First-principles data

LDA gives the orthorhombic cobalt nickel silicide CoNiSi4 (100) surface [Pmmn] (slab thickness = 3.8 Å) a N(E) within ~0.2 eV of EF of 0.443 states/eV per atom.
r²SCAN+D4 gives the (11-20) surface of InGaSb2 [P3m1] (4.5 Å film) a CBM depth below vacuum of 3.73 eV.
PBE+D3(BJ) predicts that monoclinic palladium tantalum niobium sulfide PdTaNbS6 [Cm] has a N(E) within ~0.2 eV of EF of 0.162 states/eV per atom.
MACE-MPA-0 (machine-learned potential) predicts that neutral V(Sn) in tetragonal intermetallic Ag6InSn [P4/mmm] (32-site supercell, all Δμ = 0 relative to the elemental phases) has a defect formation energy of 0.76 eV.